| formula | symmetry | functional | E_f [eV atom⁻¹] |
|---|---|---|---|
| Li4CaYb2As2P2 | Immm | r2SCAN | -1.1 |
| rubidium barium bismuth oxide Rb2BaBi2O7 | I4/mmm, No. 139 | r2SCAN | -1.6 |
| Ca4Mg[B4O6(OH)6](CO3)2 | C2/m, No. 12 | r2SCAN+rVV10 | -2.3 |
| MgZn2-type DyRe2 | - | r2SCAN | -0.3 |